Q: What does r2SCAN+D3(BJ)-ATM give for tetragonal Ca1 Rh4 Sn4 Sr3 (I4mm)?
A: The density of states N(E) averaged over approximately E_F ± 0.4 eV is 0.667 states/eV per atom and the excess enthalpy over a mechanical mixture of P4/nmm SrRhSn and P4/nmm CaRhSn is 3.469 meV atom⁻¹.

Task: estimate the SG4 result for CrB-type YGe (Cmcm).
Answer: density of states N(E) averaged over approximately E_F ± 0.4 eV 0.509 states/eV per atom

Q: What does PBEsol give for MgMn6Se5Te2 (R3m) (remark: not the ground state)?
A: The density of states N(E) averaged over approximately E_F ± 0.4 eV is 0.459 states/eV per atom, the electron spin polarization in an energy window around E_F is -62.42 % and the maximum site-projected spin moment is 4.381 μB.

Q: What does WC give for rhombohedral Te8 Ti3 Zr1 (R-3m) (remark: doubtful)?
A: The density of states N(E) averaged over approximately E_F ± 0.4 eV is 0.484 states/eV per atom.